DFT results

formula	symmetry	case	method	remark	result
Zn$_6$S$_3$Se$_2$Te	Cm, No. 8	neutral Te-on-S antisite defect (TeS) (site 1 of 3), 36-site supercell	DFT-HSE06	-	average displacement of first-nearest-neighbor atoms away from the defect site 0.214 angstrom; displacement d$_{max}$ of the most displaced host atom 0.256 angstrom
Cu$_4$SiGeS$_6$	P1, No. 1	-	DFT-r2SCAN	-	formation enthalpy -0.49 eV/atom
rosiaite-type PbSb$_2$O$_6$	-	-	optB88-vdW	-	bulk modulus B$_0$ 94 GPa
HfSnPtSe$_6$	Cm, No. 8	-	TASK	-	calculated maximum gap around the Fermi energy 1.303 eV; calculated gap between the highest occupied and lowest unoccupied levels 1.303 eV
(100) AgCuAl$_2$Te$_4$ surface	I-42m, No. 121	15.2 Å thick layer	DFT-r2SCAN	-	calculated band gap 0.88 eV
(001) V$_8$AlGe$_2$ surface	C2/m, No. 12	16.8 Å thick layer	DFT-PBEsol	-	calculated band gap 0.00 eV
Pt8Sb	I4/mmm	-	DFT-r2SCAN	-	density of states within about 0.4 eV of the Fermi energy 0.911 states/eV per atom
Ga3Al5P8	Amm2	neutral P vacancy (site 6 of 6), 32-atom cell	DFT-r2SCAN	-	largest single-site spin moment (m$_{max}$) 0.075 Bohr magnetons
Ba$_3$SiO$_5$	I4/mcm, No. 140	Na replacing Si (NaSi), 1 of 4 replaced	DFT-r2SCAN	-	total magnetic moment per cell 3 Bohr magnetons; largest single-site spin moment (m$_{max}$) 0.518 Bohr magnetons
Pd4AuSn	C2/m	(100) surface, 4.2 Å film	rev-vdW-DF2	doubtful: it includes the strain energy of another functional's geometry	surface energy 1.68 J/m2
AuAl	Pnma	Zn substituting for Al, 6.25% Zn	DFT-r2SCAN	-	lattice parameter a 6.236 angstrom; b 3.483 angstrom; lattice constant c 6.327 angstrom; average bond length at the dopant site (8 nearest neighbors) 2.737 angstrom; relative variation of the volume per atom -0.421 %
CsRbBi$_2$O$_5$	P1, No. 1	-	AM05	-	formation enthalpy -1.22 eV/atom